First-principles data

PBEsol run on Zr2ScFe2Cu (I4mm, tetragonal) finished: ΔE_mix vs. P4/mmm Sc3Fe2Cu and P4/mmm Zr3Fe2Cu = -19.21 meV atom⁻¹